Q: What does r2SCAN-D4//ωB97X-D3(BJ) give for the gas-phase dissociative electron attachment e⁻ + GaH(NEtMe) → GaH⁻ + NEtMe (remark: not checked against measurements)?
A: The minimum energy thermochemically required for the reaction at 0 K is 1.38 eV.

Q: What does CCSD(T)//ωB97X-D3(BJ) give for the gas-phase electron-impact dissociative ionization e + C₂F₅Cl → CF₂Cl⁺ + CF₃ + 2e (parent molecule: chloropentafluoroethane)?
A: The minimum energy thermochemically required for the reaction at 0 K is 12.52 eV.

Q: What does r2SCAN-D4//ωB97X-D3(BJ) give for the gas-phase dissociative ionization e⁻ + TiCl3(NMe2) → TiCl3 + NMe2⁺ + 2 e⁻ (remark: not checked against measurements; a ground state's spin is unsure; the ion is taken intact, though it has a lower isomer)?
A: The minimum energy thermochemically required for the reaction at 0 K is 11.79 eV.

Task: estimate the PBE0-D3(BJ)//ωB97X-D3(BJ) result for the EI fragmentation pathway OsF + e⁻ → Os⁺ + F + 2e⁻ (gas phase) (remark: not checked against measurements; includes a large, rough spin-orbit shift).
Answer: minimum energy thermochemically required for the reaction at 0 K 12.62 eV

Q: What does ωB97M-V//ωB97X-D3(BJ) give for the gas-phase dissociative electron attachment e⁻ + Co(CO)(NO)(CNMe) → Co(CO)(NO) + CNMe⁻ (as loosely held pieces) (CNMe: methyl isocyanide) (remark: not checked against measurements; spin-contaminated)?
A: The minimum energy thermochemically required for the reaction at 0 K is 1.70 eV.

Task: estimate the ωB97M-V//ωB97X-D3(BJ) result for the gas-phase dissociative electron attachment e⁻ + SnCl(OMe) → SnCl⁻ + OCH3 (remark: not checked against measurements).
Answer: minimum energy thermochemically required for the reaction at 0 K 2.08 eV

Q: What does B2GP-PLYP-D3(BJ)//ωB97X-D3(BJ) give for the gas-phase ion-pair formation e⁻ + Si2H3 → SiHSiH⁺ + H⁻ + e⁻ (parent molecule: disilenyl radical) (remark: not checked against measurements)?
A: The minimum energy thermochemically required for the reaction at 0 K is 9.66 eV.

Q: What does B2GP-PLYP-D3(BJ)//ωB97X-D3(BJ) give for the gas-phase ion-pair formation e⁻ + GaCl2(dmp) → GaCl2⁻ + dmp⁺ (rearranged) + e⁻ (dmp: 3-dimethylaminopropyl) (remark: not checked against measurements)?
A: The minimum energy thermochemically required for the reaction at 0 K is 6.14 eV.

Q: What does r2SCAN-D4//ωB97X-D3(BJ) give for the gas-phase dissociative ionization e⁻ + Ta(NMe2)2 → Ta(NMe2)⁺ + NMe2 + 2 e⁻ (remark: not checked against measurements; a ground state's spin is unsure)?
A: The minimum energy thermochemically required for the reaction at 0 K is 10.06 eV.

Task: estimate the r2SCAN-D4//ωB97X-D3(BJ) result for the gas-phase dissociative ionization e⁻ + RhCl(PF3) → Rh(PF3)⁺ + Cl + 2 e⁻ (remark: not checked against measurements; a ground state's spin is unsure).
Answer: minimum energy thermochemically required for the reaction at 0 K 11.16 eV

Q: What does CCSD(T)//ωB97X-D3(BJ) give for the EI fragmentation pathway GaI + e⁻ → Ga⁺ + I + 2e⁻ (gas phase) (remark: not checked against measurements)?
A: The minimum energy thermochemically required for the reaction at 0 K is 9.35 eV.

Task: estimate the PBE0-D3(BJ)//ωB97X-D3(BJ) result for the inelastic electron–N₂H₄ collision yielding the cation NH₂⁺ and the anion NH₂⁻ in the gas phase (parent molecule: hydrazine) (remark: not checked against measurements).
Answer: minimum energy thermochemically required for the reaction at 0 K 13.26 eV

Q: What does PBE0-D3(BJ)//ωB97X-D3(BJ) give for the gas-phase dissociative ionization e⁻ + La(vinyl)Cl2 → La(vinyl)Cl⁺ + Cl + 2 e⁻ (remark: not checked against measurements)?
A: The minimum energy thermochemically required for the reaction at 0 K is 10.66 eV.

Q: What does r2SCAN-D4//ωB97X-D3(BJ) give for the Mn(OH)₂ + O⁻ channel of DEA to gaseous MnO(OH)₂ (remark: not checked against measurements; the double hybrid and the other functionals disagree)?
A: The minimum energy thermochemically required for the reaction at 0 K is 2.48 eV.

Q: What does B2GP-PLYP-D3(BJ)//ωB97X-D3(BJ) give for the gas-phase dissociative ionization e⁻ + BCl3(py) → BCl2(py)⁺ + Cl + 2 e⁻ (py: pyridine) (remark: not checked against measurements)?
A: The minimum energy thermochemically required for the reaction at 0 K is 9.65 eV.

Task: estimate the PBE0-D3(BJ)//ωB97X-D3(BJ) result for the gas-phase dissociative ionization e⁻ + HfCpMe → HfMe⁺ + Cp + 2 e⁻ (remark: not checked against measurements).
Answer: minimum energy thermochemically required for the reaction at 0 K 10.72 eV

Q: What does CCSD(T)//ωB97X-D3(BJ) give for the gas-phase dissociative ionization e⁻ + COBr → CO⁺ + Br + 2 e⁻ (remark: not checked against measurements)?
A: The minimum energy thermochemically required for the reaction at 0 K is 13.83 eV.

Task: estimate the CCSD(T)//ωB97X-D3(BJ) result for the gas-phase dissociative ionization e⁻ + C2F5I → CF2I + CF3⁺ + 2 e⁻ (parent molecule: pentafluoroiodoethane).
Answer: minimum energy thermochemically required for the reaction at 0 K 12.94 eV

Task: estimate the ωB97M-V//ωB97X-D3(BJ) result for the gas-phase dissociative ionization e⁻ + GaMe(NH3) → Ga(NH3) + CH3⁺ + 2 e⁻ (remark: not checked against measurements).
Answer: minimum energy thermochemically required for the reaction at 0 K 12.38 eV

Q: What does PBE0-D3(BJ)//ωB97X-D3(BJ) give for the gas-phase ion-pair formation e⁻ + n-C4F9 → C2F5⁻ + C2F4⁺ + e⁻ (parent molecule: nonafluorobutyl radical) (remark: not checked against measurements)?
A: The minimum energy thermochemically required for the reaction at 0 K is 9.54 eV.

Task: estimate the CCSD(T)//ωB97X-D3(BJ) result for I⁻ formation from gaseous YI₂(OH) by electron-induced ion-pair dissociation, leaving YI(OH)⁺ (remark: not checked against measurements).
Answer: minimum energy thermochemically required for the reaction at 0 K 7.07 eV

Q: What does B2GP-PLYP-D3(BJ)//ωB97X-D3(BJ) give for the F-loss channel forming HfF₂(OH)⁻ in DEA to gaseous HfF₃(OH) (remark: not checked against measurements)?
A: The minimum energy thermochemically required for the reaction at 0 K is 5.98 eV.

Task: estimate the CCSD(T)//ωB97X-D3(BJ) result for the gas-phase dissociative ionization e⁻ + Al(iBu)2 → Al(iBu)⁺ + iBu + 2 e⁻ (remark: not checked against measurements).
Answer: minimum energy thermochemically required for the reaction at 0 K 9.07 eV

Q: What does PBE0-D3(BJ)//ωB97X-D3(BJ) give for the gas-phase dissociative ionization e⁻ + CH2=C=CH2 → CH2C≡CH + H⁺ + 2 e⁻ (parent molecule: allene)?
A: The minimum energy thermochemically required for the reaction at 0 K is 17.40 eV.